Simulation summary

Task: estimate the PBEsol result for InW₃ (Fm3̄m, No. 225) (remark: doubtful: it includes the strain energy of another functional's geometry).
Answer: ΔH_mix from the Im3̄m end members W and In 573.9 meV atom⁻¹